compound  space group  method  modulus of elasticity in shear [GPa]  modulus of elasticity in tension [GPa]  Poisson's ratio σ  density ρ [g/cm³]  K [GPa]  AU
Gd3SbO3  C2/m, No. 12  r2SCAN  45.2  118  0.31  7.89  99.9  0.10
La2Rh4Ga3Sn  P-4m2, No. 115  r2SCAN  29.1  80.8  0.39  8.64  124  0.09